Simulation summary

PBEsol + Boltzmann transport with a constant mean free path run on monoclinic Re2SbO6 (C2/c), r2SCAN-optimized geometry with lattice parameters b < c < a (remark: the same calculation in r2SCAN missed its lab check; so anisotropic that a polycrystal's value can lie far from the mean) finished: 295 K Hall concentration (unsigned, from the mean Hall coefficient) = 0.916 ×10²² cm⁻³, μ_Hall/ℓ (T = 295 K, MFP ℓ in nm) = 2.34 cm² V⁻¹ s⁻¹